DFT results

Within r2SCAN+rVV10, the reaction Hf-O + NH3 → Hf-NH2 + H-O of one molecule with one Hf-O bond in vitreous HfO2 (one representative bond, d(Hf–O) = 2.25 Å, forming ∠Hf–O–Hf = 106° and 140°, attacked Hf bound to 6 O, leaving O to 3 Hf) (remark: this method missed its lab check on reaction energies; a learned potential made the glass; other bonds change too; the search is unsure in glasses with a metal; the attacked bond doesn't fully break) is found to have a product-state energy with the free molecule plus empty glass as the zero of energy (negative = more stable) of 1.24 eV.
Within HSE06 ΔSCF on r2SCAN+rVV10 geometries, a surface In atom (bonded to 4 O, and to F of the adsorbate; 1.2 Å below the adsorbate-free surface's top heavy atom) beside reacted ClF3 (split into ClF2 (on In and O) and F (on Zn)) on bare amorphous InGaZnO4 (coverage 0.86 per nm²) (remark: its lab check passed, but had no case like this; one small patch, and a learned potential made the glass; its calibration, in a metal, may not carry over; other products may be lower) is found to have an In 3d5/2 binding energy (referenced to the vacuum level of the adsorbate-free surface, calibrated to one measured line) of 451.29 eV.
Within harmonic transition-state theory on rev-vdW-DF2, the conversion of adsorbed AlH(CH3)2 and adsorbed RuCl2(CO)3 into adsorbed AlH(CH3)2Cl and adsorbed RuCl(CO)3 on Al-terminated RuAl(100) (remark: this method missed its lab check on barriers; close to its periodic image, so may depend on the cell's size; only an estimate, as no saddle converged) is found to have a log10 of the site-normalized forward rate constant in s⁻¹ at unit coverages, 200 °C of 11.4, a log10 of the site-normalized forward rate constant in s⁻¹ at unit coverages, 300 °C of 11.8, a log10 of the site-normalized forward rate constant in s⁻¹ at unit coverages, 400 °C of 12.0 and a log10 of the reverse reaction rate per site in s⁻¹ at unit coverages and 300 °C of 5.6.
Within HSE06-D3(BJ)//r2SCAN+rVV10, the reaction SiH2Cl2(g) → SiHCl2* + H* (dissociative adsorption; SiHCl2 goes to the Ge atom and H to the Si atom) at the two atoms of one dimer (bare Si and bare Ge) on H/Si(001)-(2×1), H-covered everywhere but the reaction site (in-plane supercell area 2.36 nm²) (remark: not checked against measurements) is found to have an energy of adsorption before reaction, with negative values for bound states of -0.52 eV and a ΔE_rxn from the separated reactants to the product of -2.36 eV.
Within PBE0-D3(BJ)//ωB97X-D3(BJ), the dissociative (e,2e) reaction of gas-phase AgCl yielding Ag⁺ and atomic Cl (remark: not checked against measurements) is found to have a thermodynamic threshold (T = 0 K) of 10.74 eV.
Within r2SCAN+rVV10, a freestanding rutile-type TiO2 (P42/mnm) nanosheet with (100) faces and a thickness of 6 cation layers (2×2 supercell, 5 H2O adsorbed on each surface per 54 Å² cell) (remark: not checked against measurements) is found to have an effective coordination number (ECN) in cation layer 1 from the surface, top and bottom averaged of 5.3, an effective coordination number (ECN) in cation layer 2 from the surface, top and bottom averaged of 5.8 and an effective coordination number (ECN) in cation layer 3 from the surface, top and bottom averaged of 5.9.
Within ωB97X-D3(BJ), the abstraction Ga(CH3)3(g) + Cl(g) → Ga(CH2)(CH3)2(g) + HCl(g) is found to have a C–H bond distance (reacting bond, first reactant) of 1.10 Å, a Mayer bond order of the reacting C-H bond in the first reactant of 0.95, a Ga Hirshfeld charge (first reactant) of 0.52 e and a Hirshfeld charge q(C) at the first reactant's reaction site of -0.29 e.
Within HSE06, a monolayer of GaSe in vacuum with two neighboring selenium atoms missing from the same plane (remark: such values missed their lab check) is found to have a charge-state transition level (+/2+) referenced to the VBM of 0.17 eV, a charge-state transition level (+/2+) under the CBM of 2.68 eV, an absolute (+2/+1) transition level (vacuum level = 0) of -6.14 eV, a charge-state transition level (0/+) referenced to the VBM of 0.53 eV, a charge-state transition level (0/+) under the CBM of 2.32 eV and an absolute (+1/0) transition level (vacuum level = 0) of -5.79 eV.
the EI fragmentation SbBr + e⁻ → Br⁺ + Sb + 2e⁻ in the gas phase was studied in B2GP-PLYP-D3(BJ)//ωB97X-D3(BJ) (remark: not checked against measurements), where its thermodynamic threshold (T = 0 K) equals 14.28 eV.
Within r2SCAN+rVV10//rev-vdW-DF2, cleavage of hydrogen from surface-bound COOH, with CO2 and H both staying adsorbed, on C54-TiSi2(111) terminated by silicon (remark: the same calculation in rev-vdW-DF2 missed its lab check) is found to have an ETS − EIS, with the adsorbed reactant as initial state of 0.91 eV.
An O atom (bonded to 3 In; 2.73 Å from the defect) at an O vacancy holding two H (charge +2; as one H on metal and a hydroxyl; the missing O was bonded to 4 In; nearest metals In at 1.9 Å, In at 2.2 Å, In at 2.3 Å, In at 2.5 Å and In at 3.7 Å) in amorphous-phase In2O3 was studied in LAK on r2SCAN geometries (remark: such values missed their lab check; a learned potential made the glass), where its ¹⁷O C_Q equals 4.01 MHz.
Within r2SCAN ΔSCF on r2SCAN+rVV10 geometries, an F atom (bonded to 3 Ru of the surface) of the adsorbed product of the step WF6 → WF5* + F* on bare Ru(0001) (coverage 0.99 per nm²) (remark: its lab check passed, but had no case like this; the product may have lower forms) is found to have a F 1s BE (vs. EF, one-point calibration to experiment) of 683.12 eV.
The etch step (*N)2(*NH)SiBr + HF(g) → (*N)2(*NH)SiF + HBr(g) (HF replacing Br) on β-Si3N4(0001) (NH2: 6.0 nm⁻², NH: 6.0 nm⁻²) (A_cell = 1.50 nm²) was studied in HSE06-D3(BJ)//r2SCAN+rVV10, where its lowest unoccupied energy level of the slab relative to vacuum after the reaction step and removal of any gaseous product equals -0.74 eV.
Within transition-state theory on CCSD(T)//PBE0-D3(BJ), the gas-phase reaction HfI4 + H2O → HfI3(OH) + HI (remark: not checked against measurements; the barrier from the reactants' complex may be much higher) is found to have a base-10 logarithm of the per-molecule reaction rate in s⁻¹ at 200 °C and p(co-reactant) = 100 Pa of 0.6, a base-10 logarithm of the per-molecule reaction rate in s⁻¹ at 300 °C and p(co-reactant) = 100 Pa of 1.1 and a base-10 logarithm of the per-molecule reaction rate in s⁻¹ at 400 °C and p(co-reactant) = 100 Pa of 1.5.
ZrCl4 adsorbed on Ir(111)-(2×2)-O with 0.25 ML O in fcc hollows (molecularly adsorbed at 0.98 per nm²) was studied in r2SCAN+rVV10, where its shortest Zr-Ir bond length between adsorbate and surface equals 2.80 Å, its shortest Cl-Ir bond length between adsorbate and surface equals 2.42 Å, its shortest Zr-O bond length between adsorbate and surface equals 2.15 Å and its maximum change in Zr–Cl bond length upon adsorption equals 0.246 Å.
Within LDA, Gd,Ga-codoped polar orthorhombic (Pca2_1) ZrO2 with Gd on 3.12% and Ga on 3.12% of the cation sites and compensating vacancies on 1.56% of the O sites (zero stress, one Zr30GdGaO63 special quasirandom structure (SQS)) (remark: not checked against measurements) is found to have a Hill bulk modulus, BH of 220 GPa and a shear modulus (Voigt–Reuss–Hill average) of 94 GPa.